When Fe3LiO5 (space group P21, no. 4) is calculated with GGA-PBE, the calculated smallest valence-to-conduction band separation at the same k-point is 1.08 eV. When BaSn2 (space group P-3m1, no. 164) is calculated with GGA-PBE, the calculated electronic band gap is 0.00 eV.